First-principles data

Task: estimate the r2SCAN meta-GGA result for a complex of a substitutional C impurity at the N site and a vacancy on the B sublattice in cubic BN [F-43m] (almost C_3v-symmetric defect with charge -1).
Answer: average distance between the defect C atom and 3 neighboring B atoms 1.549 Å and net μ_spin 1 μ_B